First-principles data

amorphous In-Ga-Zn oxide (In:Ga:Zn = 1:1:2), Ga atom (bonded to 4 O; 3.72 Å from the defect) at an O vacancy holding one H (charge -1; as H on metal; the missing O was bonded to 1 In, 1 Ga and 2 Zn; nearest metals Zn at 1.9 Å, Zn at 1.9 Å, In at 2.5 Å, Ga at 2.9 Å and In at 3.4 Å) / LAK on r2SCAN geometries (remark: such values missed their lab check; a learned potential made the glass; it may ionize in a larger cell; metals trap two of the electrons, and in HSE06 such forms are almost never as stable as charge +1; includes a lasting rearrangement of the glass) / ⁷¹Ga NMR quadrupolar coupling parameter C_Q: -16.7 MHz
InGaZnO4 in the amorphous state, Ga atom (bonded to 4 O; 2.48 Å from the defect) at interstitial H (charge -1; as H on metal; nearest metals Zn at 1.6 Å, Zn at 1.7 Å, Ga at 2.5 Å, Ga at 2.8 Å and In at 3.5 Å) / LAK on r2SCAN geometries (remark: such values missed their lab check; a learned potential made the glass; usually not the lowest form at this charge; includes a lasting rearrangement of the glass) / ⁷¹Ga NMR quadrupolar coupling parameter C_Q: 16.5 MHz
amorphous In-Ga-Zn oxide (In:Ga:Zn = 3:2:1), Ga atom (neighbours O at 1.87, 1.91, 1.93 and 2.31 Å; H at 1.56 Å; nearest metal Ga at 2.97 Å; 1.56 Å from the defect) at interstitial H (charge -1; as H on metal; nearest metals Ga at 1.6 Å, In at 2.5 Å, In at 2.7 Å, Ga at 3.2 Å and Ga at 3.3 Å) / DFT-r2SCAN (remark: such values missed their lab check; a learned potential made the glass; usually not the lowest form at this charge; includes a lasting rearrangement of the glass) / ⁷¹Ga NMR quadrupolar coupling parameter C_Q: -20.7 MHz / η_Q: 0.83
amorphous oxide of In and Ga in the atomic ratio 1:5, Ga atom (neighbours O at 1.79, 1.88 and 2.00 Å; H at 1.53 Å; nearest metal Ga at 3.01 Å; 1.53 Å from the defect) at an O vacancy holding one H (charge +1; as H on metal; the missing O was bonded to 3 Ga; nearest metals Ga at 2.0 Å, Ga at 2.2 Å, Ga at 2.7 Å, Ga at 3.0 Å and Ga at 3.3 Å) / HSE06 on r2SCAN geometries (remark: such values missed their lab check; a learned potential made the glass; includes a lasting rearrangement of the glass) / ⁷¹Ga NMR quadrupolar coupling parameter C_Q: -37.3 MHz / η_Q: 0.77